Compound	Symmetry	Functional	Mean density of states in a window of roughly ±0.2 eV centred on E_F [states/eV per atom]
hexagonal SnSSe	No. 187	DFT-PBEsol	0.417